Calculations on Cs$_2$SnCl$_2$Br$_2$ (I4/mmm, No. 139) with DFT (r2SCAN) yield a calculated direct gap E$_g$,dir of 1.756 eV.

Calculations on Nb$_4$Si$_3$GeTe$_4$ (I$\bar{4}$2m, No. 121) with rVV10 yield a bulk modulus K of 55 GPa.

With AM05, we obtain for Mg$_2$Zn$_3$S$_3$Te$_2$ (R3m, No. 160) (under uniaxial strain of +2% in the [1$\bar{1}$00] direction, other dimensions fixed) a strain energy per atom of 2.570 meV per atom and a tension-positive uniaxial stress of 1.629 GPa.

With revTPSS, we obtain for Ti2As3S (P4mm) an E$_{form}$ of -0.78 eV/atom.

Calculations on CaAl2Te4 (I422) with DFT (PBEsol) yield an E$_{form}$ of -0.74 eV/atom.

With DFT (r2SCAN), we obtain for K$_2$Te$_5$ (C2/m, No. 12) a volume of 38.0 Å³ per atom.

Calculations on Ti$_2$AlO (P6$_3$/mmc, No. 194) with MACE-MPA-0 (machine-learned potential) yield a volume of 12.9 Å³ per atom.

With DFT (PBEsol), we obtain for V$_3$Zn (P4/mmm, No. 123) a ρ(300 K) of 36.5 uOhm cm.